With PBEsol on HSE06 geometries, we obtain for a pair made of S substituting for N and Fe substituting for Ga in wurtzite GaN (space group P63mc) (charge q = 0, electron spin 2, symmetry ≈ Cs) a total spin population on the Fe atoms of 3.32 electrons, a total spin population on the Ga atoms of 0.12 electrons, a total spin population on the N atoms of 0.47 electrons and a total spin population on the S atoms of 0.08 electrons.